DFT results

HSE06 on r2SCAN+rVV10 geometries run on rs-AlN with 8.33 cation% Y, no applied stress, one SQS realization with cell contents Al₄₄Y₄N₄₈ (remark: not checked against measurements) finished: highest filled level relative to the wurtzite phase's (aligned at the anions) = 0.76 eV, lowest empty level relative to the wurtzite phase's (aligned at the anions) = -0.07 eV
PBEsol on r2SCAN geometries run on cubic BN [No. 216], substitutional Sn on the B site at the (111) intrinsic stacking fault, charge state +1 (remark: not checked against measurements) finished: segregation energy (on the site nearest the fault plane, negative if bound, from the side of the polar fault on which the guest's energy is lower) = -0.458 eV